Calculated properties

compound	system	method	remark	ΔE_form, H2(g) reference [eV]	ΔΔE_ads vs. clean surface (positive = weaker binding) [eV]
atomic H adsorbed on Si-terminated NiSi2(111) precovered with 10.4 Si per nm²	1.15 nm² cell	rev-vdW-DF2	this method missed its lab check on clean surfaces	-0.56	-0.27